Formula  Symmetry  Functional  Result
La2Pt3Zn3  Amm2  MACE-MPA-0 (machine-learned potential)  compression modulus 76 GPa
Ir2Co3PtAl2  Pmmm  DFT-HSE06  atomic volume 13.4 Å^3/atom
NbRuCoGa  F-43m  PET-OMat-S (machine-learned potential)  modulus of rigidity (Hill average) 61.01 GPa; Hill-averaged Young's modulus 166.1 GPa; elastic stiffness coefficient c11 241.0 GPa; elastic stiffness coefficient c12 178.1 GPa; elastic stiffness coefficient c44 94.86 GPa; Poisson's ratio from the Hill-averaged bulk and shear moduli 0.361
Be2CuScTe4  Ama2  DSH  calculated band gap E_g 1.97 eV